{"compound": "Mo12Ir2PtAl", "space_group": "Pmm2", "method": "vdW-DF2", "density of states within about 0.4 eV of the Fermi level [states/eV per atom]": 0.910}
{"compound": "monoclinic Zn₇Ir₃", "space_group": "C2/m", "method": "DFT (r2SCAN)", "energy of formation [eV/atom]": -0.24}
{"compound": "Sr6Sb3O2", "space_group": "I4/mmm", "method": "DFT (r2SCAN)", "density of states within about 0.4 eV of the Fermi level [states/eV per atom]": 0.578}
{"compound": "tetragonal YLu₇N₄Bi₄", "space_group": "I4̄2m", "method": "DFT (r2SCAN)", "density of states within about 0.4 eV of the Fermi level [states/eV per atom]": 0.084, "energy of mixing from Y2NBi and Lu2NBi in the P4/nmm structure [meV/atom]": 8.981}
{"compound": "RhPt3", "space_group": "R-3m", "system": "(11-20) surface, 4.1 Å film", "method": "DFT (PBEsol)", "density of states within about 0.2 eV of the Fermi level [states/eV per atom]": 2.613}
{"compound": "trigonal Al₃AgNi₂", "space_group": "P3m1", "system": "Va_Ni (q = 0) defect (6-fold site), 24-atom supercell, elemental reference states", "method": "optB86b-vdW", "remark": "doubtful: it includes the strain energy of another functional's geometry", "defect formation energy [eV]": 1.54}
{"compound": "orthorhombic Ti₂PbO₅(100) surface", "space_group": "Pmmn", "system": "9.3 Å thick layer", "method": "DFT (r2SCAN)", "surface energy [J/m2]": 0.82}
{"compound": "rhombohedral Al₇P₆As", "space_group": "R3m", "system": "As_Al (q = 0) defect (site 4 of 7), 56-atom supercell, elemental reference states", "method": "DFT (r2SCAN)", "defect formation energy [eV]": 3.05}
{"compound": "tetragonal GaCuPt₂", "space_group": "I4/mmm", "method": "DFT (PBEsol)", "density of states within about 0.2 eV of the Fermi level [states/eV per atom]": 0.255, "mean Fermi velocity [10⁵ m/s]": 9.510, "shear modulus (Hill average) [GPa]": 70.69, "Young's modulus (Hill average) [GPa]": 191.7, "elastic constant C11 [GPa]": 293.8, "elastic constant C12 [GPa]": 189.5}
{"compound": "rhombohedral Ti₂MgCaO₆", "space_group": "R3", "system": "Ga_Mg defect, substituted fraction x = 1/4", "method": "DFT (LDA)", "remark": "doubtful: it includes the strain energy of another functional's geometry", "substitution energy [eV]": 3.21}
{"compound": "monoclinic Sc₅CO₅", "space_group": "C2/m", "system": "Va_O (q = 0) defect (site 1 of 3), cell size N_atoms = 33", "method": "DFT (r2SCAN)", "density of states within about 0.4 eV of the Fermi level [states/eV per atom]": 0.241}
{"compound": "FePtPdNi5", "space_group": "P4/mmm", "system": "Al substituting for Ni (next to 4 Fe and 8 Ni), 1 in 20", "method": "DFT (r2SCAN)", "substitution energy [eV]": -1.20}
{"compound": "orthorhombic Sn₄CuPd", "space_group": "Fmmm", "method": "HISS", "density of states within about 0.4 eV of the Fermi level [states/eV per atom]": 0.329}
{"compound": "trigonal In₃Pd₄Mg₂", "space_group": "P3̄m1", "system": "Mg_Pd (q = 0) defect (8-fold site), cell size N_atoms = 36", "method": "DFT (r2SCAN)", "mean outward shift of the defect site's first shell of neighbours [Å]": 0.139, "largest shift of a host atom [Å]": 0.449}
{"compound": "Sc4PSe2S", "space_group": "P2/m", "system": "Cl substituting for S, 1 in 4", "method": "hybrid DFT (HSE06)", "substitution energy [eV]": 1.87}
{"compound": "ZrPbF₆", "system": "(110) film, thickness ~9 Å, H replacing the outermost F atoms", "method": "DFT (PBEsol)", "electron affinity [eV]": 3.12}